Calculated properties

According to LAK, trigonal Ag₃O [P3̄1m, trigonal] (r2SCAN structure) (remark: it has a gap, or nearly one, in some functional, so may be no metal) has a mean Fermi velocity of 3.53 ×10⁵ m/s. According to rev-vdW-DF2, the H-transfer step from adsorbed CH₂C(CH₂)O to the Ru(101̄5) surface, CH₂C(CH₂)O* → CH₂C(CH)O* + H* has a C-H distance in the transition state (breaking bond) of 1.58 Å, a magnitude of the transition state's imaginary frequency (rigid slab) of 850 cm-1, a net Bader charge on the adsorbate in the transition state of -0.90 e and a zero-point correction to the forward barrier of -0.17 eV. According to ωB97M-V/C-PCM//B3LYP-D4, the aqueous cleavage of the Si-O bond of Si(OH)3-OAl(OH)2(H2O) (a cluster model of a silicate of Al) by HF (3 further explicit waters, etchant at 1 mol/L, associative path) (remark: this method missed its lab check; in ωB97M-V/SMD it lies below a neighboring minimum, so is no barrier from that side; includes the metal's uptake of water; the metal may hold too few waters; forms with a further bridge, which can be much lower, were left out) has a Gibbs energy of the second transition state relative to the separated reactants (2 H transfers, 25 °C) of 32.3 kJ/mol. According to B3LYP-D4/C-PCM, the intermediate in the aqueous cleavage of the Si-H bond of SiH(GeH3)2-H (a cluster model of SiGe) by HF2⁻ (3 further explicit waters, etchant at 1 mol/L, associative path; at this point: adduct) has a Si-H distance (bond to the leaving group) of 1.486 Å, a Si-F distance (new bond) of 1.984 Å and an angle between the new bond and the bond to the leaving group of 85 degrees. According to rev-vdW-DF2//r²SCAN+rVV10, an inhibitor layer of benzotriazole (bound by benzotriazole + OH* → C6H4N3* + H2O) on amorphous SiO2 with 4.1 OH per nm² (1.45 nm² cell) (remark: r2SCAN+rVV10 missed its lab check on layers' densities and losses; one patch of a glass that a learned potential made; the full layer is unfavourable at 200 °C and 100 Pa; the slab has a lower form) has a reaction energy per added molecule (from 1.4 to 2.1 per nm²) of 0.50 eV and a reaction energy per added molecule (from 2.1 to 2.8 per nm²) of 0.77 eV. According to r²SCAN+rVV10, the reaction HfCl4 → HfCl4* (between the inhibitors) at a full inhibitor layer of aniline (bound by aniline + OH* → C6H6N* + H2O; 3.6 per nm²) on (0001) surface of wurtzite CoO bearing 5.7 bridging OH groups per square nanometre, representing cobalt native oxide (1.40 nm² cell) (remark: not checked against measurements) has a reaction energy (from the separated reactants to the adsorbed products) of -2.37 eV. According to rev-vdW-DF2, an adlayer of CH on Mo(111) (1.2 nm² cell) (remark: the surface itself rearranges; at best metastable in rev-vdW-DF2) has a work function (10.0 per nm²) of 3.76 eV, a mean Bader charge per adsorbate (10.0 per nm²) of -0.99 e, a work function (10.8 per nm²) of 3.88 eV, a mean Bader charge per adsorbate (10.8 per nm²) of -0.95 e, a work function (11.6 per nm²) of 3.94 eV and a mean Bader charge per adsorbate (11.6 per nm²) of -0.90 e. At the HSE06-D3(BJ)//r²SCAN+rVV10 level, the ligand transfer F* + SiCl3(CH3) → Cl* + SiFCl2(CH3), which hands Cl to a top Hf atom (originally bonded to 5 F and 3 O) on fluorinated monoclinic HfO₂(1̄11) surface at a F coverage of 18.3 nm⁻² (1.31 nm² cell) (remark: not checked against measurements; the product has a lower form; the starting site has a lower form; the surface is metastable, as it has a lower form) shows a reaction energy (from the separated reactants to the separated products) of 0.72 eV and a desorption energy of the gaseous product of 1.07 eV. According to HSE06 on r²SCAN geometries, an O atom (bonded to 2 In and 1 Ga; 2.87 Å from the defect) at interstitial H (charge +1; as a hydroxyl; nearest metals Ga at 2.3 Å, Zn at 2.4 Å, Ga at 2.8 Å, In at 3.1 Å and Zn at 3.2 Å) in amorphous indium gallium zinc oxide with an atomic ratio of In:Ga:Zn = 4:2:3 (remark: such values missed their lab check; a learned potential made the glass) has a quadrupole coupling C_Q of ¹⁷O of 3.48 MHz. According to PBE0-D3(BJ)//ωB97X-D3(BJ), the gas-phase dissociative ionization e⁻ + RhCp(C2Me2) → RhCp + MeC≡CMe⁺ + 2 e⁻ (C2Me2: 2-butyne) (remark: not checked against measurements) has a thermochemical threshold energy at 0 K of 11.70 eV. At the binary-encounter-Bethe (BEB) theory on Hartree-Fock orbitals with an ωB97M-V threshold level, gaseous Co(EtCp)H (name: (ethylcyclopentadienyl)hydridocobalt) (remark: not checked against measurements; its ionization threshold is unsure; Hartree-Fock's electronic state may differ from DFT's) shows a peak total electron-impact ionization cross section of 18.6 Å² and an electron energy at the peak of the ionization cross section of 78 eV. At the r2SCAN meta-GGA level, Sr2Pd2Al [Fdd2] (r2SCAN structure, axes c < a < b) shows a ballistic conductance per area (across the (111) plane) of 0.224 ×10¹⁵ S/m². At the harmonic transition-state theory on rev-vdW-DF2 level, the H-transfer step from adsorbed CH₃N(CH₂)CH₃ to the Rh(111) surface, CH₃N(CH₂)CH₃* → CH₃N(CH)CH₃* + H* (remark: this method missed its lab check on barriers) shows a log10 of the forward rate constant in s⁻¹ (200 °C) of 9.8, a log10 of the forward rate constant in s⁻¹ (300 °C) of 10.4, a log10 of the forward rate constant in s⁻¹ (400 °C) of 10.7 and a log10 of the backward rate constant in s⁻¹ (300 °C, per site at unit coverages) of 7.5. According to r²SCAN+rVV10, Pb-doped polar orthorhombic HfO₂ (Pca2₁) with Pb on 9.38% of cation sites and charge-compensating vacancies on 4.69% of O sites (stress-free, one quasi-random Hf29Pb3O61 cell) has a density of 10.406 g/cm³ and an effective polar phonon frequency of 288 cm-1. At the r²SCAN+rVV10 level, a C atom (bonded to 3 H and C; one of 2 alike) of intact adsorbed iPrOH on bare Co(0001) (coverage 1.19 per nm²) shows a shortest bond length C-H of 1.09 Å, a longest bond length C-H of 1.10 Å, a bond length C-C of 1.51 Å and a height above the adsorbate-free surface's top heavy atom of 3.5 Å. At the r2SCAN meta-GGA level, a Ga atom (bonded to 4 O; 3.79 Å from the defect) at an O vacancy holding two H (charge +2; as one H on metal and a hydroxyl; the missing O was bonded to 1 In and 2 Ga; nearest metals Ga at 1.8 Å, Ga at 1.9 Å, In at 2.4 Å, Ga at 3.4 Å and In at 3.8 Å) in amorphous In-Ga-O with In:Ga = 1:1 (remark: such values missed their lab check; a learned potential made the glass) shows a quadrupole coupling C_Q of ⁷¹Ga of 7.6 MHz and a field-gradient asymmetry η of 0.66. According to r²SCAN-D4//ωB97X-D3(BJ), the gas-phase oxidative addition of H₂ to Rh(acac) to form RhH₂(acac) (acac: acetylacetonate) (remark: the same calculation in ωB97M-V missed its lab check on transition metals' reaction enthalpies; a ground state's spin is unsure; a species has a lower, rearranged form) has a reaction enthalpy at 298 K of -110.4 kJ/mol. At the r²SCAN+rVV10 level, a slab model of the tetragonal HfO₂ (101) surface (P42/nmc, free-standing, 6 cation layers) (indexed on a 3.6 × 3.6 × 5.2 Å cell, bare, doped with 2 Y for Hf and 1 O vacancy per 45 Å² cell, dopants in the second cation layer) (remark: this method missed its lab check; the doped film is only metastable; the doped film is only metastable with the dopants in the middle) shows a segregation energy from the film's middle (negative if favorable) of -0.492 eV per Y. According to transition-state theory on optB88-vdW//r²SCAN+rVV10, the reaction [CHO2]* + Ru(tmm)(CO)3 → [CHO2]Ru(tmm)(CO)2* + CO (Ru(tmm)(CO)3 = tricarbonyl(trimethylenemethane)ruthenium) at a full inhibitor layer of HCOOH (bound by HCOOH + NH2* → CHO2* + NH3; 4.3 per nm²) on amorphous Si₃N₄ with 4.3 NH₂ and 4.3 NH per 100 Å² of surface (1.16 nm² cell, gas at 10 Pa) (remark: not checked against measurements; an unconfirmed saddle; its edge-sharing tetrahedra may be unusually reactive; one patch of a glass that a learned potential made; the slab has a lower form; with estimated vibrations) has a log10 of the rate constant of the reaction from the adsorbed state in s⁻¹ (250 °C) of -3.8. At the r²SCAN+rVV10//rev-vdW-DF2 level, dissociation of adsorbed COOH into CO₂* and H* on Si-terminated C54 TiSi₂(111) (remark: not checked against measurements) shows a reaction energy (each species adsorbed separately) of -0.19 eV. At the r²SCAN+rVV10 level, a single GeS sheet adopting the SnS crystal structure (at -1% biaxial strain, in a form with the polar displacement turned along the zigzag axis, on the polar form's lattice) (remark: not checked against measurements; the gap closes away from the polar form, so it's sensitive to the k-mesh) shows an energy relative to the polar form of 812.50 meV per 4-atom cell. According to r²SCAN+rVV10, the etch step F(g) → F (on the site's own Si), with the surface's Ge-Si (the named bond) parted (the first reaction of F• near the Si-Ge back bond of (*Ge)2SiF2; once the site has reacted with 1 F2) on Si₀.₅Ge₀.₅(100) 2×1 with a single F bonded to each dimer atom (at a site where one Si atom starts bonded to F at 1.58, F at 1.59, Ge at 2.37, Ge at 2.37 Å, 1.22 nm² cell) (remark: this method missed its lab check on barriers; another bond may react more easily; no saddle was found; one random arrangement of the alloy; semilocal DFT tends to lower or remove radicals' barriers) has an activation barrier (from the start of the path) of 0.00 eV. According to DD-PBE0, an O vacancy holding two H in amorphous In-Ga oxide (In:Ga = 1:2) (mean over sites, Fermi level at the conduction band minimum, against ½O2 and ½H2) (remark: a learned potential made the glass; not checked against measurements) has a formation energy (charge +2) of 4.00 eV and a formation energy (charge 0) of 3.88 eV. According to HSE06 (partly with r²SCAN force constants) + T-matrix and Boltzmann transport, an erbium-for-gallium substitution (Er_Ga) in β-Ga₂O₃ (octahedral Ga site, neutral, 1e20 defects/cm³, averaged over directions) (remark: the same calculation in r2SCAN missed its lab check) has a lattice thermal conductivity at 200 K of 19.1 W/(m K), a lattice thermal conductivity at 400 K of 9.61 W/(m K) and a lattice thermal conductivity at 600 K of 6.61 W/(m K). According to HISS, a palladium-for-silicon substitution (Pd_Si) in 4H-SiC (on the hexagonal site of Si, net spin 1 μB at charge +1 and 2 μB at charge 0) (remark: such values missed their lab check) has a vertical emission energy if radiative (electron capture at charge +1) of 2.25 eV, a vertical photoionization energy (electron release from charge 0) of 2.89 eV, a vertical emission energy if radiative (hole capture at charge 0) of 0.79 eV and a vertical photoionization energy (hole release from charge +1) of 1.43 eV. At the DLPNO-CCSD(T)/CBS//B3LYP-D4 plus ωB97M-V/SMD solvation level, the oxidation of the Si–H bond in Si(OH)₂F-H by H₂O₂ in aqueous solution (3 further explicit waters, etchant at 1 mol/L, multistep oxidation) (remark: this method missed its lab check) shows a Gibbs energy barrier at 25 °C (largest rise from the reactants or any minimum reached first) of 108.6 kJ/mol and a log10 of the Eyring rate per bond in s⁻¹ (25 °C, 1 mol/L of etchant) of -6.2. According to ωB97M-V//r²SCAN+rVV10, PCl3 adsorbed on amorphous Al2O3 with 7.2 OH per nm² (coverage 0.90 per nm², intact) (remark: not checked against measurements; one small patch, and a learned potential made the glass; the surface is metastable, as it has a lower form; at best metastable, as a reacted form is lower in r2SCAN+rVV10) has an adsorption energy (negative if bound) of -0.76 eV. At the B3LYP-D4/C-PCM with no outer waters level, the [SnF₂(OH)₂]²⁻ dianion in the aqueous phase (seesaw, singlet) shows a shortest bond length from Sn to F of 2.233 Å, a longest bond length from Sn to F of 2.300 Å and a bond length from Sn to hydroxide of 2.144 Å. According to HSE06 ΔSCF on r²SCAN+rVV10 geometries, a C atom (in COS; bonded to O and S, and to Si of the surface) of reacted COS (inserted into a surface Si-Si bond) on Si(100)-(2×1) with the dangling bond of every dimer atom saturated by one H (coverage 0.85 per nm²) (remark: its lab check passed, but had no case like this; other products may be lower; less sure, as electrons probably drifted into a level that the hole pulls down) has a core-level C 1s binding energy (from the vacuum level of the adsorbate-free surface, calibrated to one measured line) of 291.44 eV. According to r2SCAN meta-GGA, an O atom (bonded to 2 Ga and 1 Zn; 3.25 Å from the defect) at an O vacancy (charge 0; the missing O was bonded to 1 Ga and 3 Zn; nearest metals Ga at 1.6 Å, Zn at 1.8 Å, Zn at 2.5 Å, Zn at 2.7 Å and Ga at 3.6 Å) in amorphous Ga-Zn-O with Ga:Zn = 1:1 (remark: such values missed their lab check; a learned potential made the glass; the sign means little, as η is near 1) has a quadrupole coupling C_Q of ¹⁷O of -4.55 MHz and a field-gradient asymmetry η of 0.93. According to ωB97M-V/C-PCM//B3LYP-D4, the wet-etch step in which H₂SO₄ in water breaks the Sn-O bond of the SnO₂ cluster model Sn(OH)₃-OSn(OH)₃ (3 further explicit waters, etchant at 1 mol/L, its parts already together, a path on which the metal first binds the new group) (remark: this method missed its lab check; the metal has fewer neighbors than in many solids, so may react far more easily than its film; the metal may hold too few waters; ωB97M-V's barriers on metals are below measured ones; forms with a further bridge, which can be much lower, were left out) has a Gibbs energy barrier at 25 °C (largest rise from the reactants or any minimum reached first) of 65.2 kJ/mol and a log10 of the Eyring rate per bond in s⁻¹ (25 °C, 1 mol/L of preassociated etchant) of 1.4. According to B2GP-PLYP-D3(BJ)//ωB97X-D3(BJ), the gas-phase dissociative electron attachment e⁻ + PO(OH) → PO⁻ + OH (remark: not checked against measurements) has a thermochemical threshold energy at 0 K of 3.60 eV.